Simulation summary

r²SCAN on HSE06 geometries gives Rh on Zr's site in monoclinic ZrO2 [P21/c] (charge 0, spin 1/2, about C1 symmetry) a net spin on all the O atoms of 0.34 electrons, a net spin on all the Rh atoms of 0.65 electrons and a net spin on all the Zr atoms of 0.01 electrons.
PBEsol predicts that a 6-atom Au cluster on bare RuAl(110) (lowest flat-lying form) has a shortest Au-Au distance within the cluster of 2.73 Å, a shortest distance to a surface Al atom of 2.51 Å, a net Bader charge on the cluster of -3.15 e, a net Hirshfeld spin moment on the cluster of 0.0 μB and an adhesion energy against the free cluster frozen in this shape (positive if bound) of 13.11 eV.
HSE06 on r²SCAN geometries predicts that an O atom (bonded to 2 In and 2 Ga; 2.51 Å from the defect) at an O vacancy holding one H (charge -1; as H on metal; the missing O was bonded to 2 In and 2 Ga; nearest metals Ga at 1.7 Å, Ga at 1.9 Å, In at 2.9 Å, In at 3.4 Å and In at 3.4 Å) in a-In–Ga–Zn–O with cation ratio In:Ga:Zn = 3:2:1 (remark: such values missed their lab check; a learned potential made the glass; it may ionize in a larger cell; metals trap two of the electrons, and in HSE06 such forms are almost never as stable as charge +1; includes a lasting rearrangement of the glass) has a quadrupole coupling C_Q of ¹⁷O of 3.47 MHz.
r²SCAN gives an O atom (bonded to 4 In; 2.87 Å from the defect) at an O vacancy (charge +2; the missing O was bonded to 4 In; nearest metals In at 2.2 Å, In at 2.6 Å, In at 2.7 Å, In at 2.8 Å and In at 3.6 Å) in amorphous In2O3 (remark: such values missed their lab check; a learned potential made the glass; includes a lasting rearrangement of the glass; the sign means little, as η is near 1) a quadrupole coupling C_Q of ¹⁷O of 1.13 MHz and a field-gradient asymmetry η of 0.97.
r²SCAN ΔSCF on HSE06 geometries predicts that an O atom (bonded to 3 Al at 1.76 to 1.92 Å; 2.5 Å from the defect's centre; 3.7 Å into the amorphous Al2O3 from the other interface) at interstitial H (charge -1; 5.4 Å into the amorphous Al2O3 from the interface) in a stack of amorphous Al₂O₃ film on amorphous SiO₂ (remark: atoms' shifts narrowly missed their lab check; one small model of the interface; includes a wider rearrangement of the stack; atoms move off their sites) has a core-level O 1s binding-energy shift (relative to the same atom without the defect) of -1.39 eV.
r²SCAN predicts that an unsupported nanowire of diameter 0.43 nm with its axis along [111], made of HfN [Fm3̄m, cubic] (10 atoms per unit cell, composition Hf₅N₅) (remark: magnetic here, unlike the bulk, perhaps spuriously; not relaxed again in its lowest spin state; another spin state competes; a lower magnetic state may have been missed) has a density of states at the Fermi level (broadened, with the Fermi level inside its gap) of 0.0001 states/(eV atom).
HSE06 gives a complex of substitutional Zr on the Hf site and substitutional Ti on the Hf site in ferroelectric orthorhombic HfO₂ (charge -1, spin 1/2, about C1 symmetry, nucleus: Hf with 7 O at 2.05 to 2.29 Å, 3.37 Å from the atom with the most spin) (remark: hardly checked against measurements for such a metal; the electron may be partly the host's own; the isotropic part lacks core polarization) a principal ¹⁷⁷Hf hyperfine value (smallest in size) of 6.82 MHz, a principal ¹⁷⁷Hf hyperfine value (middle in size) of 7.28 MHz and a principal ¹⁷⁷Hf hyperfine value (largest in size) of 7.59 MHz.
RPBE//rev-vdW-DF2 gives the reaction H2O* → OH* + H* on Ir(211) precovered with 1.6 (EtCp) per nm² (1.82 nm² cell) (remark: any barrier to entering the layer is left out) an energy of the transition state relative to the gas-phase reactant of 0.34 eV.
transition-state theory with Eckart tunneling on PBE0-D3(BJ)//ωB97X-D3(BJ) predicts that the gas-phase silylation Ir(hfac)(CO)2 + Si2H6 → Ir(SiH3)(CO)2 + SiH3OC(CF3)(CHC(CF3)(O)) (hfac: hexafluoroacetylacetonate) (remark: not checked against measurements) has a log10 of the rate constant in cm³ molecule⁻¹ s⁻¹ (100 °C, high-pressure limit) of -25.0, a log10 of the rate constant in cm³ molecule⁻¹ s⁻¹ (200 °C, high-pressure limit) of -22.9, a log10 of the rate constant in cm³ molecule⁻¹ s⁻¹ (300 °C, high-pressure limit) of -21.5 and a log10 of the rate constant in cm³ molecule⁻¹ s⁻¹ (400 °C, high-pressure limit) of -20.5.
G0W0@ωB97X-D3(BJ)//ωB97X-D3(BJ) predicts that gaseous Se(NH2)2 (name: diamidoselenium) has a binding energy of occupied level 1 (counted from the highest, with levels of like energy grouped) of 8.9 eV, a binding energy of occupied level 2 (counted from the highest, with levels of like energy grouped) of 9.8 eV, a binding energy of occupied level 3 (counted from the highest, with levels of like energy grouped) of 11.2 eV, a binding energy of occupied level 4 (counted from the highest, with levels of like energy grouped) of 12.6 eV, a binding energy of occupied level 5 (counted from the highest, with levels of like energy grouped) of 15.5 eV and a binding energy of occupied level 6 (counted from the highest, with levels of like energy grouped) of 16.8 eV.
r²SCAN-D4/SMD//B3LYP-D4 predicts that the aqueous cleavage of the Si-Si bond of SiF-Si at a corner of a ten-atom cage cut from silicon and capped with H, as on a (111) face (a cluster model of silicon) by F⁻ with NH4⁺ (1 M pre-complexed etchant, +3 explicit H2O, associative route) (remark: this method missed its lab check; the change with temperature is unreliable; B3LYP-D4 and ωB97M-V disagree, so the saddle may be misplaced) has a log10 of the Eyring rate per bond in s⁻¹ (80 °C, 1 mol/L of preassociated etchant) of -1.1.
r²SCAN predicts that a free-standing 1.15 nm diameter [2-1-10] nanowire of Ni2Al3 [P-3m1] (31 atoms per repeat, as Al19Ni12, 300 K, current along the wire) (remark: not checked against measurements) has a ballistic conductance of 5.65 G₀, a ballistic conductance per cross-sectional area of 0.419 ×10¹⁵ S/m², a ratio to the bulk's ballistic conductance per area of 0.736 and a ratio to the bulk's conductivity (at the same constant relaxation time) of 0.498.
r²SCAN+rVV10 gives free-standing GeO₂(001) (α-PbO₂-type parent phase, Pbcn, No. 60, thickness of 6 cation layers) (Miller indices referred to a 4.3 × 5.3 × 4.8 Å cell, 2×1 surface cell, 2 H₂O adsorbed per 46 Å² cell on each surface) (remark: not checked against measurements) a mean bond length in cation layer 1 (counted from the surface, mean of both faces) of 1.881 Å, a mean bond length in cation layer 2 (counted from the surface, mean of both faces) of 1.887 Å and a mean bond length in cation layer 3 (counted from the surface, mean of both faces) of 1.892 Å.
r²SCAN predicts that Zn migration by the vacancy mechanism in Pd2Si [P-62m] (on Pd's site, paired with a vacancy of Pd) (remark: not checked against measurements; activation energies built on it missed their lab check) has a migration barrier (within the (001) plane) of 1.06 eV, a upper bound on the migration barrier (in all three dimensions) of 1.27 eV and a top of the highest hop in which the guest moves (above the lowest guest-vacancy pair) of 0.20 eV.
HSE06 ΔSCF on r²SCAN geometries predicts that Cd on Mg's site in MgO [Fm-3m] (charge 0, atom: Mg with 6 O at 2.01 to 2.11 Å, 4.2 Å from the defect) (remark: such values missed their lab check, which had only other elements; the frozen core may make Mg's shifts 10 to 20% too large) has a core-level Mg 2p binding-energy shift (relative to the perfect crystal) of -0.17 eV.
rev-vdW-DF2 gives the band of the bend of CH bonded to two C and Ru (the 5th highest in wavenumber of 6 such; 2 modes per cell) at the reacting site after the step Si-H* + RuCp2 → Si-Ru(C5H5)* + CpH on H-passivated Si(100)-2×1 surface made up of H–Si–Si–H dimers (simulation cell of 1.2 nm²) (remark: not checked against measurements; the product may have lower forms) an infrared intensity (per cell, field normal to the surface) of 0.0 km/mol.